First-principles data

- CsVO2(SeO3) (P21), (001) surface, ending in O over Se and Cs, from the bulk band edges: HSE06 E_vac − E_VBM 7.07 eV
- Zr6ZnSn (Pm-3), (110) face, outermost layer half a layer of ZnSn, subsurface 2 Zr: r²SCAN vacuum work function 4.01 eV
- LaAgOTe (P4/nmm), Te on O's site: r²SCAN with HSE06 band edges (remark: further charges may be stable) number of unpaired electrons (q = +1) 1, number of unpaired electrons (q = 0) 0.00, number of unpaired electrons (q = -2) 0.00
- CdGa4Sb4Se (R3m), C on the Sb site, Wyckoff 3a (0, 0, 0.75), at the chemical potential limit that most favors the defect: r²SCAN+rVV10 with HSE06 band edges energy of defect formation with the Fermi level at the gap centre 1.68 eV
- Zn2GaO2N (Cmc21), Tm on Zn's site: r²SCAN with HSE06 band edges (remark: 4f levels left out) transition level ε(+1/0) measured from the VBM 2.61 eV, transition level ε(+1/0) measured down from the CBM 0.03 eV
- MgCu2-type ScNi2, (111) face, outermost layer half a layer of Ni, subsurface Sc: r²SCAN mean tensile surface stress (τ11 + τ22)/2 2.6 N/m
- Ca4TiN4 (P-1), O on the N site, 2i site at (0.12, 0.17, 0.57): HSE06 transition level ε(+1/0) measured from the VBM 2.28 eV, transition level ε(+1/0) measured down from the CBM 0.20 eV
- MgZn2S3 (Imm2), antisite S on the Zn sublattice, under the most favorable growth conditions for the defect: r²SCAN with HSE06 band edges energy of defect formation with the Fermi level at the gap centre 2.35 eV